DFT results

Cu2CdSiSeTe3 [Cm], -3% uniaxial strain along [100], other dimensions held | HISS | calculated smallest direct gap: 1.782 eV | energy relative to the unstrained cell: 7.497 meV/atom | uniaxial stress, positive in tension: -3.088 GPa
SiGe2S6 [Fdd2] | TASK | calculated smallest direct gap: 3.225 eV
AlSc₂In₂N₅ (aluminum scandium indium nitride) [Imm2] | BLYP | calculated smallest direct gap: 1.536 eV
GaAl₂P₂As [P3m1], ε_[112̄0] = +1%, uniaxial | HSE06 | calculated smallest direct gap: 2.439 eV
Al2Te3 [Cc], at 2 GPa | PBEsol | calculated smallest direct gap: 1.261 eV [experimental value: Al2Te3 (hexagonal, P63mc) at ambient pressure: band gap = 2.3 eV]
In3GaSe2S2 [Cm], at 1.5 GPa | rVV10 | calculated smallest direct gap: 1.099 eV
Ba₅P₄ (barium phosphide) [Cmce], under biaxial strain of +3% in the (001) plane | DD-r2SCANH | calculated smallest direct gap: 1.978 eV
Cu₂CdSiS₂Te₂ [C2], ε_[001] = +1%, uniaxial | HSE06 | calculated smallest direct gap: 1.635 eV | energy relative to the unstrained cell: 0.348 meV/atom | uniaxial stress, positive in tension: 0.479 GPa
SrOBr [C2/m] | HSE06+D3 | calculated smallest direct gap: 5.068 eV
Li₃LuAs₂ (lithium lutetium arsenide) [P3̄m1] | r²SCAN | calculated smallest direct gap: 1.674 eV
Zr₂GeSiO₈ [I4̄] | HSE06 | calculated smallest direct gap: 6.110 eV
zinc blende CdS [F4̄3m], ε_[110] = -2%, uniaxial | HSE06 | calculated smallest direct gap: 1.843 eV [experimental value: unstrained CdS (sphalerite, F-43m): band gap = 2.4 eV]
NaNCO [Cmcm] | PBE0 | calculated smallest direct gap: 7.084 eV
In2GaAlN4 [P-42m], -3% biaxial strain in the (001) plane | HSE12s | calculated smallest direct gap: 2.079 eV
Pb3ZnS4 [Amm2] | GW (G₀W₀@PBE) | calculated smallest direct gap: 1.355 eV
LaYCu₂Se₄ (lanthanum yttrium copper selenide) [P3̄m1] | HSE06 | calculated smallest direct gap: 3.145 eV
N₂S₃O [Cc], P = 4 GPa | DD-r2SCANH | calculated smallest direct gap: 3.711 eV
Cs₃H₂F [Immm] | DD-RSH-CAM+SOC | calculated smallest direct gap: 5.470 eV
Sr₂ZnO₂Br₂ [C2/m], under biaxial strain of -0.5% in the (100) plane | AM05 | calculated smallest direct gap: 3.760 eV
CdZn₃S₃Te [Cm], ε_[100] = +1.5%, uniaxial | r²SCAN | calculated smallest direct gap: 0.681 eV
B2PAs [P-4m2] | GLLB-SC | calculated smallest direct gap: 1.811 eV
ZrTiSnS₆ (zirconium titanium tin sulfide) [P3m1] | rVV10 | calculated smallest direct gap: 0.470 eV
BaPbWO6 [P312] | HSE06 | calculated smallest direct gap: 2.794 eV | shear modulus (Hill average): 28.95 GPa | Young's modulus (Hill average): 77.62 GPa | elastic constant C11: 177.0 GPa | elastic constant C12: 108.3 GPa | elastic constant C13: 43.11 GPa
Na2TlInBr4 [P2/m], -1.5% uniaxial strain along [100] | LDA | calculated smallest direct gap: 2.376 eV